First-principles data

* Zn2SnO4 (P4122) with 6.25% of the Zn sites occupied by Ce (1.5×10²¹ cm⁻³), periodically repeated neutral dopants, site with 4 O neighbors and point symmetry 2, r2SCAN lattice constants of the pristine host, no SOC: TASK on r2SCAN geometries (remark: the same calculation in HSE06 missed its lab check) ε_F − ε_v 4.223 eV, energy upshift ΔE of the fundamental absorption edge 1.329 eV, electron optical effective mass 0.501 m0, bare plasma frequency ω_p 2.06 eV
* cubic SrTiO3 (Pm-3m) with La on 6.25% of the Sr sites (1.0×10²¹ cm⁻³), periodic array of neutral dopants, at the undoped r2SCAN lattice, no spin-orbit coupling: TASK on r2SCAN geometries (remark: the same calculation in HSE06 missed its lab check; forms that distort the whole host were lower) ε_F − ε_v 2.975 eV, electron optical effective mass 0.773 m0, bare plasma frequency ω_p 1.37 eV
* InN (P63mc) with O on 2.78% of the N sites (8.9×10²⁰ cm⁻³), periodic array of neutral dopants, at the undoped r2SCAN lattice, no spin-orbit coupling: LAK on r2SCAN geometries (remark: the same calculation in HSE06 missed its lab check) ε_F − ε_v 1.788 eV, energy upshift ΔE of the fundamental absorption edge 1.596 eV, electron optical effective mass 0.417 m0, bare plasma frequency ω_p 1.72 eV